DFT-PBE predicts that a (11-20)-oriented trigonal Si3C surface (P3m1, trigonal) (3.4 Å film) has an ionization potential of 4.60 eV.
DFT (r2SCAN) predicts that monoclinic Si3GeCSn (Cm, monoclinic) has an enthalpy of formation of 0.39 eV/atom.